Simulation summary

1. Fe3Co4Pt [P4/mmm]: DFT-r2SCAN reflectance dip wavelength 450 nm, reflectivity at the bottom of the spectral dip 54 %
2. KPu2Cl6 [P-31m, trigonal]: r2SCAN+rVV10 saturation magnetisation μ_0M_s 0.44 T, P(EF) 100 %
3. Tc8N [P-3m1]: DFT-r2SCAN imaginary dielectric function ε2 (interband only) at 3 eV 39, imaginary dielectric function ε2 (interband only) at 5 eV 12
4. K2AgSnF8 [P-1, triclinic]: DFT-HSE06 maximum magnitude of the atomic-sphere moment μ(Ag) 0.57 μB, maximum magnitude of the atomic-sphere moment μ(F) 0.11 μB
5. Sr2Ru2Rh3B4 [Fmmm, orthorhombic], 99Ru Mössbauer resonance: DFT-r2SCAN δIS (Ru, rel. to Ru metal) -0.06 mm/s, Ru quadrupole coupling constant 1.06 mm/s, electric field gradient Vzz at Ru 13.6 ×10²¹ V/m², electric field gradient asymmetry η at the ruthenium nucleus 0.35
6. Ca2RuIrGe2 [Ibam, orthorhombic]: DFT-r2SCAN average partial charge on calcium by Bader partitioning 1.35 e, average partial charge on ruthenium by Bader partitioning -0.62 e, average partial charge on iridium by Bader partitioning -1.05 e, average partial charge on germanium by Bader partitioning -0.52 e
7. MgMnV5O12 [P1, triclinic]: r2SCAN+U bulk modulus divided by modulus of rigidity 2.18, longitudinal wave speed cL 6.22 km s⁻¹, shear-wave speed cs 3.32 km s⁻¹, mean sound speed 3.71 km s⁻¹, Debye temperature θD 478 K, minimal lattice thermal conductivity (k_min) 1.3 W/m-K
8. TlDyS2 [R-3m]: r2SCAN+rVV10 elastic constant C11 98.4 GPa, elastic constant C12 27.5 GPa, elastic constant C13 34.2 GPa, elastic constant C33 92.9 GPa, elastic constant C44 31.1 GPa, elastic constant C14 12.1 GPa
9. Ba2Cu2NiF12 [P-1]: r2SCAN+U shifted to the HSE06 gap n (E ∥ a, λ = 589 nm) 1.05, refractive index (589 nm, 45° from c) 1.35, index of refraction at 589 nm along a principal axis tilted 25° from b 1.83
10. Ag3CrTi3S8 [R-3m]: DFT-r2SCAN average partial charge on silver by Bader partitioning 0.54 e, average partial charge on chromium by Bader partitioning 1.40 e, average partial charge on titanium by Bader partitioning 1.78 e, average partial charge on sulfur by Bader partitioning -1.05 e
11. TmAgTe2 [P-421m]: r2SCAN+rVV10 valence-band hole effective mass within the ab plane 0.47 m_0, hole effective mass along c 0.35 m_0
12. ScTi3Sb2 [I4mm, tetragonal]: DFT-r2SCAN saturation magnetisation μ_0M_s 0.11 T, P(EF) 7 %